DFT results

| formula | symmetry | system | functional | surface energy [J/m2] |
|---|---|---|---|---|
| InSiO2(AsO4) | C2 | (100) surface | r²SCAN | 0.96 |